First-principles data

## trigonal WB2Se3S (P3m1)
HSE06 results
calculated smallest direct band-gap energy E_g,dir: 2.14 eV

## InBr3 (C2/m)
r²SCAN+rVV10 results
calculated smallest direct band-gap energy E_g,dir: 3.11 eV

## orthorhombic PtSnS (Pmn2_1)
r²SCANh results
calculated smallest direct band-gap energy E_g,dir: 1.43 eV
density: 9.58 g/cm3
lab value: PtSnS (orthorhombic): density 10.06 g/cm³ (X-ray density)

## MoTeO6 (R-3)
HSE06 results
calculated smallest direct band-gap energy E_g,dir: 3.47 eV